First-principles data

Within GGA-PBEsol, Hf8Ti4OsRu3 (I4/mmm, no. 139) (remark: doubtful: the cell and its end members may not have kept one structure) is found to have an energy of mixing from Hf2TiRu and Hf2TiOs in the P4/mmm structure of -0.632 meV/atom.
Within SCAN, Hf4Ti2OsRu (P4/mmm, no. 123) (remark: doubtful: it includes the strain energy of another functional's geometry) is found to have an energy of mixing from Hf2TiRu and Hf2TiOs in the P4/mmm structure of -2.837 meV/atom.